| formula | system | method | remark | (+2/+1) charge transition level above the a-ZrO2 VBM [eV] |
|---|---|---|---|---|
| interstitial oxygen near the interface between amorphous ZrO2 and the underlying amorphous Al2O3 | 5.1 Å from interface 2 in a-Al2O3, bonded to 2 O for q = +2 and to 3 Al for q = -2 | r²SCAN | one site in one model; a metastable level in HSE06; the glass itself may hold the carrier; its depth differs with its charge; the same calculation in HSE06 missed its lab check | 0.44 |